formula	space group	theory	remark	net magnetization [μB per atom]
Hf1 O1 Zr1	Pmn2₁	r²SCAN	-	0.00
Ag1 Sc1 Se2	P3m1	r2SCANh	-	0.00
As2 Sb2 Th3	I2₁3	r2SCAN+rVV10	-	0.00
AgTe5	P-1	r2SCAN+rVV10	-	0.00
Hg2 O5 Te1	Pna2₁	r2SCAN+rVV10	-	0.00
Pa1 Pd12 Sc3	P4/mmm	r²SCAN	-	0.00
As1 Bi3 S3	P2₁/m	r²SCAN	-	0.00
N4 Sc4 Ti1	I4/m	r²SCAN	-	0.00
S3 Sc4	I-43d	r²SCAN	-	0.00
ScTa4C4	I4/m	r²SCAN	-	0.00
Cr1 In1 Ni6	P4/mmm	r²SCAN	the magnetic order is undecided	0.17
Sr5Ti5O13	P4/m	r²SCAN	the magnetic order is undecided	0.17
Sn1 Y1 Zr2	Cmcm	r2SCAN+rVV10	-	0.00
cubic ZrV₂O₇	Pa-3	r2SCAN+U	-	0.00
Ge1 In1 Se1	R-3m	HSE	-	0.00
WTeS	P-3m1	r2SCAN+D4	-	0.00
C4 Nb3 Sc1	Pm-3m	r²SCAN	-	0.00
HgBeSe2	I-42d	HSE	-	0.00
Ca1 Ge2 Ni2	I4/mmm	r²SCAN	-	0.00
In1 Pd1 Sn2	Cmce	r2SCAN+rVV10	-	0.00
Sr2Cu2HfSe5	C2/m	r²SCAN	-	0.00
Sb5O7I	Pnn2	HSE	-	0.00
C2 Sc2 W1	C2/c	r²SCAN	-	0.00
As3 Si1 Zr2	P-4m2	r²SCAN	-	0.00